{"compound": "Sn3Se2Te", "space_group": "P2/m", "method": "DFT-r2SCAN", "calculated energy band gap [eV]": 0.00}